* amorphous InGaZnO4 quenched at 3 K/ps, Ga atom (bonded to 4 O; 3.49 Å from the defect) at an O vacancy holding two H (charge +2; as one H on metal and a hydroxyl; the missing O was bonded to 1 In, 1 Ga and 1 Zn; nearest metals In at 2.0 Å, Ga at 2.0 Å, Zn at 2.5 Å, Zn at 2.9 Å and Ga at 2.9 Å): LAK on r2SCAN geometries (remark: such values missed their lab check; a learned potential made the glass; the sign means little, as η is near 1) nuclear quadrupole coupling constant C_Q of ⁷¹Ga 16.9 MHz